Simulation summary

| Crystal | Space group | System | Theory | Remark | Result |
|---|---|---|---|---|---|
| Hf6FeGa2 | P-62m, #189 | at 8 GPa | CHGNet 0.3.0 (machine-learned potential) | - | volume 18.0 Å³ per atom |
| ordered Ga0.25Al0.75As0.5P0.5 | Pm, #6 | - | vdW-DF2 | doubtful | hole mass (harmonic mean over directions) 0.294 m_e |